CaMg₃S₄ (Pm3̄m) was studied in PBEsol, where its electron effective mass equals 0.34 electron masses.
Within r2SCAN, gamma titanium aluminide is found to have an elastic Debye temperature of 589.8 K.